First-principles data

## gaseous InF(OCH3)2
r2SCAN+rVV10 results
dimerisation energy (per dimer, negative if bound): -2.43 eV